{"formula": "InGaZnO4 (amorphous, low density, 5.53 g/cm³)", "case": "In atom (with a share of the trapped electrons; neighbours O at 2.08, 2.18 and 2.18 Å; nearest metal In at 2.87 Å; 2.18 Å from the defect) at an O vacancy (charge 0; the missing O was bonded to 3 In and 1 Ga; nearest metals In at 2.2 Å, Ga at 2.2 Å, In at 2.4 Å, In at 2.8 Å and In at 3.0 Å)", "xc": "LAK on r2SCAN geometries", "remark": "such values missed their lab check, which had only other elements; a learned potential made the glass", "C_Q(¹¹⁵In) [MHz]": -327, "EFG asymmetry parameter η": 0.28}